Calculations on Al4Be2Fe (space group Cmmm, orthorhombic) with r2SCAN yield a total magnetic moment per atom of 0.03 μB per atom.
Calculations on V3(O2)F13 (space group Pnma) with r2SCAN+U+rVV10 yield a total magnetic moment per atom of 0.00 μB per atom.